Calculated properties

According to r²SCAN with HSE06 band edges, a vanadium substitutional on Ba in tetragonal barium titanium oxide (space group P4mm, no. 99) (remark: the perfect host is probably unstable at 0 K; such peaks were too low in GaN; this method missed its lab check on levels) has an E$_{em}$ (radiative h⁺ capture, initial charge +1) of 0.89 eV.

At the G0W0@ωB97X-D3(BJ)//ωB97X-D3(BJ) level, gaseous MnCp(CO)2(PF3) (name: dicarbonyl(cyclopentadienyl)(trifluorophosphine)manganese) (remark: not checked against measurements) shows an E$_B$ of occupied level 13 (numbered from the HOMO, degenerate levels grouped) of 15.8 eV, an E$_B$ of occupied level 14 (numbered from the HOMO, degenerate levels grouped) of 17.1 eV, an E$_B$ of occupied level 15 (numbered from the HOMO, degenerate levels grouped) of 18.2 eV, an E$_B$ of occupied level 16 (numbered from the HOMO, degenerate levels grouped) of 18.3 eV, an E$_B$ of occupied level 17 (numbered from the HOMO, degenerate levels grouped) of 18.4 eV and an E$_B$ of occupied level 18 (numbered from the HOMO, degenerate levels grouped) of 18.8 eV.

At the HSE06 level, a Cu interstitial defect in h-boron nitride (remark: a lower state may be missing; a charge may not be stable; this method missed its lab check on levels) shows a ZPL position for hole capture by a center of charge 0 of 4.36 eV, a lattice reorganization energy λ (h⁺ capture, initial q = 0) of 1.21 eV, a mean phonon energy of the q → q + 1 hole-capture transition with q = 0 of 89 meV, a classical hole capture barrier (q = 0) of 2.06 eV, an E$_{em}$ (radiative h⁺ capture, initial charge 0) of 3.16 eV and a PL FWHM (300 K, hole capture, initial charge 0) of 0.80 eV.

At the RPBE level, Mo$_3$Al (space group Pm$\bar{3}$n, no. 223) (Cr$_3$Si-type crystal, [111] tensile test, cell otherwise free to relax) shows a true stress in tension at 1% strain of 2.58 GPa, a true stress in tension at 2.5% strain of 6.26 GPa, a true stress in tension at 5% strain of 11.9 GPa, a true stress in tension at 7.5% strain of 16.8 GPa, a true stress in tension at 10% strain of 21.0 GPa and a true stress in tension at 12.5% strain of 24.4 GPa.